Compound; System; Functional; Remark; IR band intensity per simulation cell (electric field along the surface normal) [km/mol]
amorphous SiO2 surface with 4.1 OH groups per nm²; "band of the O-H stretch of hydrogen-bonded OH bonded to Si (the 2nd highest in wavenumber of 3 such; one mode per cell) at the reacting site before the step O-H* + (O)2Hf(NEtMe)2* → (O)3Hf(NEtMe)* + HNEtMe (earlier: Hf(NEtMe)4 binds at O-H and loses NEtMe as HNEtMe, then the grafted group loses NEtMe as HNEtMe to another O-H), slab model with a cell area of 1.5 nm²"; r2SCAN+rVV10; "not checked against measurements; one small patch, and a learned potential made the glass"; 20